DFT results

Calculations on neutral C(i) in tetragonal NbMoRu6 intermetallic in P4/mmm, #123 (+2% biaxial (001) strain, 32-atom supercell, elemental reference states) with PBE yield a formation energy of -0.94 eV. Calculations on a neutral Ag vacancy (8-fold site) in LiAg3O2 in Ibam (24-atom cell, from the pure elements) with PET-OMat-S (machine-learned potential) yield a formation energy of 0.46 eV. Calculations on neutral V(Te) (next to 4 Mg) in trigonal magnesium cadmium zinc telluride MgCdZnTe3 in P3m1, #156 (48-atom host supercell, chemical potentials taken from the elemental phases) with PET-OMAD-S (machine-learned potential) yield a formation energy of 3.28 eV. With PBE+D3, we obtain for neutral O(i) in trigonal ordered Mg2Ge0.5Si0.5O4 in P3m1, #156 (28-atom host supercell, chemical potentials taken from the elemental phases) (remark: doubtful: it includes the strain energy of another functional's geometry) a formation energy of 1.65 eV. With revPBE, we obtain for a neutral O vacancy in α-quartz SiO2 in P3221 (27-atom cell, O-rich) (remark: doubtful: it includes the strain energy of another functional's geometry) a formation energy of 4.94 eV. Calculations on neutral V(I) in hexagonal cesium manganese iodide CsMnI3 in P6_3/mmc, #194 (30-atom host supercell, chemical potentials taken from the elemental phases) with r²SCAN (remark: doubtful: it includes the strain energy of another functional's geometry) yield a formation energy of 3.29 eV. With PET-OMat-S (machine-learned potential), we obtain for neutral V(S) in O3-type CrNaS2 in R-3m, #166 (28-atom host supercell, chemical potentials taken from the elemental phases) a formation energy of 2.85 eV. With PBEsol, we obtain for a neutral Sc-on-In antisite in Sc2InN3 in Immm (30-atom cell, from the pure elements) a formation energy of -4.67 eV.